SnPt2Te6 in P-3m1, #164 / r2SCAN+rVV10 / density of states within about 0.2 eV of the Fermi level: 0.441 states/eV per atom
Ca2CuSbO4 in P4/mmm, #123 / PW91 / density of states within about 0.2 eV of the Fermi level: 0.221 states/eV per atom
TaCoIr in Imma, #74 / AM05 / density of states within about 0.2 eV of the Fermi level: 1.282 states/eV per atom / spin polarisation near the Fermi level: -17.07 % / largest spin moment on one atom: 0.618 μB
SrPbNb2O6 in P4/mmm / DFT-PBE / density of states within about 0.2 eV of the Fermi level: 0.311 states/eV per atom
Mn2Ag4GaSi in R-3m, #166 / SCAN / density of states within about 0.2 eV of the Fermi level: 0.273 states/eV per atom / spin polarisation near the Fermi level: -14.58 % / largest spin moment on one atom: 4.074 μB
Ta in Im-3m, #229, (110) biaxial strain, ε = +3% / optB88-vdW / density of states within about 0.2 eV of the Fermi level: 1.473 states/eV per atom / mean Fermi velocity: 5.477 10⁵ m/s / mean in-plane stress, positive in tension: 6.376 GPa
Ba2HfZrAs4 in P4mm, #99 / DFT-PBEsol / density of states within about 0.2 eV of the Fermi level: 0.068 states/eV per atom
A15 Nb3Sb, uniaxially strained by -0.8% along [001] / DFT-PBE (remark: doubtful) / density of states within about 0.2 eV of the Fermi level: 0.487 states/eV per atom
Co3Pt3Fe2 in R3m, #160 / DFT-r2SCAN / density of states within about 0.2 eV of the Fermi level: 0.801 states/eV per atom / spin polarisation near the Fermi level: -59.31 % / largest spin moment on one atom: 3.121 μB
PtZnSi in F-43m, #216 / AM05 / density of states within about 0.2 eV of the Fermi level: 0.389 states/eV per atom / mean Fermi velocity: 10.11 10⁵ m/s
Ta2CrN3 in P-62m, #189, at p = 12 GPa / DFT-PBEsol / density of states within about 0.2 eV of the Fermi level: 0.309 states/eV per atom / spin polarisation near the Fermi level: 60.97 % / largest spin moment on one atom: 1.558 μB
Fe5Pd3Pt2 in R-3m, #166, in the unit cell of Fe5Mn3Pt2 / DFT-PBE / density of states within about 0.2 eV of the Fermi level: 1.208 states/eV per atom / spin polarisation near the Fermi level: -81.47 % / largest spin moment on one atom: 2.942 μB